DFT results

Pd$_{4}$AlSi (No. 26) / r²SCAN / rigidity modulus 48 GPa / E-modulus 132 GPa
LiTi$_{4}$O$_{8}$ (No. 8) / r²SCAN / rigidity modulus 67 GPa / E-modulus 180 GPa
LaYMn4Si4 (P4/mmm) / r²SCAN / rigidity modulus 69 GPa / E-modulus 164 GPa
K$_{3}$BiTe$_{3}$ (No. 198) / r²SCAN / rigidity modulus 7 GPa / E-modulus 17 GPa
AuSc$_{7}$In$_{8}$F$_{48}$ (No. 148) / r²SCAN / rigidity modulus 23 GPa / E-modulus 45 GPa
Ti$_{2}$AuBe$_{2}$ (No. 127) / GGA-PBEsol / rigidity modulus 107 GPa / E-modulus 259 GPa
BaZnOS (No. 63) / r²SCAN / rigidity modulus 39 GPa / E-modulus 99 GPa
zavaritskite (BiOF) (No. 129) / r²SCAN / rigidity modulus 33 GPa / E-modulus 88 GPa